Calculated properties

## CuRu$_2$Ta (I-4m2)
r2SCAN meta-GGA results
mean atomic volume: 14.1 A^3/atom

## ordered Zn$_{0.5}$Mg$_{0.5}$O (Pmmn)
DFT-LDA results
static dielectric constant: 15.6